DFT results

compound & space group & system & functional & remark & result \\
\hline
a shorted capacitor of wurtzite AlN (0001) between SrO-ended SrMoO3(001) electrodes & - & 8 cation planes thick, cubic perovskite SrMoO3 strained to fit the film, single domain, planes counted from the interface that the polarization points away from & r²SCAN+rVV10 & not checked against measurements; an electrode reconstructed; an interface reacted & N(EF) in cation plane 7 0.015 per eV per cation; N(EF) in cation plane 8 0.14 per eV per cation \\
SiC (polytype 3C, space group F-43m, dopant Al, Si-site dopant occupancy 3.7%, concentration 1.8×10²¹ cm⁻³) & - & periodic dopants in charge state q = 0, undoped lattice parameters from r2SCAN, w/o SOC & HSE06 on r²SCAN geometries & not checked against measurements & valence-band shift ΔEv relative to the undoped crystal, aligned at the host cores 0.197 eV; spectral weight retained by the valence band edge 87 %; percentage contribution of aluminum to the valence band maximum (VBM) 3.3 %; host-core-aligned shift of the conduction band minimum (CBM) with doping 0.084 eV; spectral weight retained by the conduction band edge 100 %; Al contribution to the conduction band minimum 1.8 % \\
In-Ga-Zn oxide (amorphous, 5:1:3 metal atomic ratio) & - & O atom (neighbours In at 2.11 Å (which has 5 O), In at 2.15 Å (6 O), In at 2.31 Å (6 O)), defect-free, melt-quenched sample 1, broadened by 1 eV, energy scale aligned to the experimental peak of ZnO & r²SCAN with a full core hole & not checked against measurements; a learned potential made the glass & O K-edge XANES peak height (absolute cross section, peak 1 of 2) 1.07 Mb; σ_peak (O K-edge, 2nd of 2 peaks) 0.80 Mb \\
I atom transfer from adsorbed WO2I to the Si-terminated (112) surface of tetragonal WSi2, leaving WO2* & - & - & harmonic transition-state theory on RPBE//rev-vdW-DF2 & - & lg(k_fwd/s⁻¹) at 200 °C 10.8; lg(k_fwd/s⁻¹) at 300 °C 11.0; lg(k_fwd/s⁻¹) at 400 °C 11.2 \\
the reaction SiH3CH3* → CH3* + SiH3* on Si-terminated C49-TiSi2(021) (axes a < c < b) & - & - & RPBE//rev-vdW-DF2 & the reactant is unbound in this method, so this means little & forward activation barrier from the adsorbed reactant 1.64 eV \\
baddeleyite-type HfO2 & - & Ba on the Hf site, M_tot = 0 μ_B at q = 0, M_tot = 1 μ_B at q = -1 & DD-r²SCAN & one charge is never the lowest (negative U); such values missed their lab check & effective phonon frequency ħΩ for charge state 0 in the 0/-1 configuration coordinate diagram 48 meV; reorganization energy in charge state -1, from the optimized geometry of charge state 0 4.16 eV; Huang-Rhys parameter for charge state -1, from the relaxed geometry of charge state 0 130; effective phonon frequency ħΩ for charge state -1 in the 0/-1 configuration coordinate diagram 31 meV \\
ZrSiO4 & I41/amd & vacancy of Si, in its lowest form at each charge & HSE & a doubtful state; the supercell may bias an open shell's anisotropy; not checked against measurements & ΔE^f (q = -1, EF = Ev, hydrostatic, ΔV/V0 = -1.5%) 85 meV; ΔE^f (q = -1, EF = Ev, hydrostatic, ΔV/V0 = +1.5%) -116 meV; strain-induced shift in formation energy under -2% in-plane biaxial strain on (001), q = -1, EF = E_VBM 174 meV; strain-induced shift in formation energy under +2% in-plane biaxial strain on (001), q = -1, EF = E_VBM -296 meV; formation enthalpy change of the defect in charge state -1 with uniaxial loading along [100] to -1% strain, preferred orientation, Fermi energy at the valence-band edge 40 meV; formation enthalpy change of the defect in charge state -1 with uniaxial loading along [100] to +1% strain, preferred orientation, Fermi energy at the valence-band edge -76 meV \\
gaseous HfCl2(NSi2H6) & - & name: dichloro(disilylamido)hafnium & ωB97M-V//ωB97X-D3(BJ) & not checked against measurements & adiabatic ionization energy (rearranged cation) 6.27 eV \\
solid Al(C3H9As)Br3 (C3H9As has SMILES C[As](C)C) & - & molecular solid in P21/m, primitive cell of 2 formula units, assumed to pack like the corresponding gallium compound & PBE0-D4//rev-vdW-DF2 & the same calculation in rev-vdW-DF2 missed its lab check on differences between like compounds & electronic sublimation energy (no vibrational corrections) 107.9 kJ mol⁻¹; ΔH_subl at T = 298 K 103.4 kJ mol⁻¹; D4 dispersion contribution to the static sublimation energy 89.9 kJ mol⁻¹ \\
pristine Ag(111) & - & - & PBEsol on r²SCAN+rVV10 geometries & - & workfunction 4.59 eV \\
gaseous InCl3(thf) & - & name: trichloro(tetrahydrofuran)indium & ωB97M-V//ωB97X-D3(BJ) & - & Cl 3p weight in the hole orbital created by vertical ionization 93 %; RMS radius of the vertically ionized orbital 2.3 angstrom \\
TaAs & I41md & free-standing 0.6 nm diameter [110] nanowire, 8 atoms per repeat, as Ta4As4 & r²SCAN & partly reconstructed from the ideal cut & electronic density of states at the Fermi energy, N(EF) 0.300 states/(eV atom) \\